GGA-PBEsol gives SbAl [Pmmn] an electronic density of states near the Fermi level (within about 0.2 eV) of 0.435 states/eV per atom, a mean carrier speed at the Fermi energy of 8.840 10⁵ m/s, an intraband plasma frequency ωp (isotropic average) of 6.954 eV and an orientation-averaged ρλ product of 10.53 10⁻¹⁶ Ω m².

GGA-PBEsol gives ZnKP [#187] a lowest q = 0 optical phonon frequency ν_opt (minus sign if imaginary) of 103.3 cm-1, an average lattice thermal conductivity at 300 K of 5.597 W/(m K), an in-plane (⊥ c) lattice thermal conductivity at 300 K of 7.255 W/(m K), a c-axis phonon thermal conductivity κph at T = 300 K of 2.281 W/(m K) and a mean κ_lat of the monoisotopic crystal at T = 300 K of 5.807 W/(m K).

PET-MAD-S 1.6 (machine-learned potential) gives Al2GaAsN4 [#121] a C11 of 220.8 GPa, a C12 of 119.6 GPa, a C13 of 117.4 GPa, a C33 of 221.1 GPa and a C44 of -2133 GPa.

HSE06@PBE gives LiI [Cmcm] a calculated band gap Eg of 4.89 eV. In experiments on LiI (rock salt, Fm-3m), the band gap is 6.1 eV (mostly low-temperature values).

GGA-PBE gives wurtzite magnesium selenide [#186] a calculated band gap Eg of 2.55 eV. As measured, MgSe (zinc blende, F-43m) has a band gap of 4.05 eV (300 K).

vdW-DF-cx gives sphalerite-type cadmium selenide (+2.4% (001) biaxial strain) an energy relative to the unstrained structure of 3.587 meV/atom and a mean in-plane normal stress in the tension-positive convention of 0.816 GPa.

PET-OMat-S (machine-learned potential) gives In2PSb [R-3m] a B0 of 50 GPa.

PBE+D3 gives B1 barium sulfide (+1% (001) biaxial strain) (remark: doubtful) an electron effective mass m* of 0.40 m0.